Calculated properties

Within r2SCAN with the RPA's correction, a neutral C monovacancy in rock salt titanium carbide is found to have a RPA-corrected carbon vacancy formation energy of 0.70 eV.